Simulation summary

PET-OMat-S (machine-learned potential) gives CrFe5Al2 [I4/mmm, no. 139] (+2.4% uniaxial strain along [001], other dimensions held) a strain energy Es of 4.370 meV atom⁻¹ and a uniaxial stress (tension positive) of 4.857 GPa.
MACE-MPA-0 (machine-learned potential) predicts that LuYTl6 [P4/mmm, no. 123] (+4.5% shear strain between [100] and [001]) has a strain energy Es of 4.297 meV atom⁻¹ and a shear stress of 1.146 GPa.
PET-MAD-S 1.6 (machine-learned potential) predicts that δ-VPO5 (+1% uniaxial strain along [001]) has a strain energy Es of 0.691 meV atom⁻¹ and a uniaxial stress (tension positive) of 1.698 GPa.
MACE-MPA-0 (machine-learned potential) predicts that InGa6N4As3 [R3m, no. 160] (-1% biaxial strain in the (0001) plane) has a strain energy Es of 1.444 meV atom⁻¹ and a mean in-plane normal stress in the tension-positive convention of -1.356 GPa.
r²SCAN-L gives ordered Si0.5Ge0.25Sn0.25 [P2/m, no. 10] (+0.5% biaxial strain in the (010) plane) a strain energy Es of 0.544 meV atom⁻¹ and a mean in-plane normal stress in the tension-positive convention of 0.747 GPa.
PET-OMat-S (machine-learned potential) predicts that Fe2Pd2Ni3 [C2/m, no. 12] (+0.8% biaxial strain in the (001) plane) has a strain energy Es of 1.817 meV atom⁻¹ and a mean in-plane normal stress in the tension-positive convention of 2.974 GPa.
optPBE-vdW gives LaNiO2 [P4/mmm] (+0.8% uniaxial strain along [001]) (remark: doubtful) a strain energy Es of 0.499 meV atom⁻¹ and a uniaxial stress (tension positive) of 1.715 GPa.
r2SCAN meta-GGA gives Ba2SnTiO6 [Fm-3m, no. 225] (-4.5% uniaxial strain along [110]) a strain energy Es of 25.45 meV atom⁻¹ and a uniaxial stress (tension positive) of -13.45 GPa.
GFN1-xTB (tight binding) gives InGa4P4Sb [Imm2] (+2% biaxial strain in the (001) plane) a strain energy Es of 5.439 meV atom⁻¹ and a mean in-plane normal stress in the tension-positive convention of 1.779 GPa.
DFT (PBEsol) predicts that SiO2 [Cc, no. 9] (+1.5% biaxial strain in the (001) plane) has a strain energy Es of 0.800 meV atom⁻¹ and a mean in-plane normal stress in the tension-positive convention of 0.843 GPa.
r2SCAN meta-GGA gives Ta2O5 [Cmmm, no. 65] (+3.6% shear strain between [001] and [100]) a strain energy Es of 3.765 meV atom⁻¹ and a shear stress of 2.434 GPa.
PET-OMat-S (machine-learned potential) predicts that AgNi2IO6 [R3, no. 146] (-2% biaxial strain in the (0001) plane) (remark: not the ground state) has a strain energy Es of 7.302 meV atom⁻¹ and a mean in-plane normal stress in the tension-positive convention of -4.965 GPa.